Formula; Symmetry; Case; Method; Remark; Result
TiSiC₂; P3m1; -; DFT-PBEsol; -; reciprocal of the direction-averaged inverse hole effective mass 0.626 m_0
ZnSn₃O₄; P4mm; -; rev-vdW-DF2; -; reciprocal of the direction-averaged inverse hole effective mass 0.948 m_0
Cd₃HgZn₂Te₆; Cm; -; DFT-PBE; -; reciprocal of the direction-averaged inverse hole effective mass 0.097 m_0
NaAuRe₂O₈; I4̄; at 6 GPa; DFT-PBE; doubtful; reciprocal of the direction-averaged inverse hole effective mass 3.677 m_0
LuNaSSe; I41md; +0.5% uniaxial strain along [110]; DFT-PBE; -; "reciprocal of the direction-averaged inverse hole effective mass 0.528 m_0; E_strain 0.150 meV per atom; uniaxial stress σ (positive in tension) 0.416 GPa"
SnS₂; I4̄2d; -; DFT-PBEsol; -; "reciprocal of the direction-averaged inverse hole effective mass 0.557 m_0; Hill shear modulus 7.21 GPa; Young's modulus (Voigt–Reuss–Hill average) 18.09 GPa; elastic tensor component C11 22.69 GPa; elastic tensor component C12 1.01 GPa"
PbCdSe₂; R3̄m; -; DFT (LDA); -; reciprocal of the direction-averaged inverse hole effective mass 0.444 m_0
BaCaTi₂O₆; P4/mmm; [110], [001] shear strain component = +6.75%; DFT-PBEsol; -; "reciprocal of the direction-averaged inverse hole effective mass 1.145 m_0; E_strain 16.34 meV per atom; shearing stress (τ) 6.610 GPa"
YScInN₃; P3m1; -; DFT-PBEsol; doubtful; reciprocal of the direction-averaged inverse hole effective mass 0.427 m_0
Na₂O; Pn3̄m; -; DFT-PBEsol; doubtful; reciprocal of the direction-averaged inverse hole effective mass 0.792 m_0
CaAl₂HfO₆; Imm2; -; AM05; -; reciprocal of the direction-averaged inverse hole effective mass 1.148 m_0
Mg₂Ge₂N₃Cl₃; R3; +3.6% biaxial strain parallel to (101̄0); DFT-PBEsol; doubtful; reciprocal of the direction-averaged inverse hole effective mass 0.893 m_0
Mg₃Cd₃S₅Se; P3m1; constrained to the Mg₃Zn₃S₅Se lattice; revPBE; -; reciprocal of the direction-averaged inverse hole effective mass 0.479 m_0
Sb₂Se₃; Pnma; (100) in-plane biaxial strain of +2.25%, no out-of-plane cell relaxation; PBE+D3(BJ); -; "reciprocal of the direction-averaged inverse hole effective mass 0.476 m_0; E_strain 7.395 meV per atom; average in-plane stress (tensile positive) 1.920 GPa"
cubic SrTiO₃; -; -; DFT-PBE; -; reciprocal of the direction-averaged inverse hole effective mass 1.191 m_0
MgBeSe₂; R3̄m; -; vdW-DF-cx; doubtful: the cell isn't fully relaxed; "reciprocal of the direction-averaged inverse hole effective mass 0.427 m_0; Hill shear modulus 75.30 GPa; Young's modulus (Voigt–Reuss–Hill average) 186.9 GPa; elastic tensor component C11 232.8 GPa; elastic tensor component C12 64.65 GPa"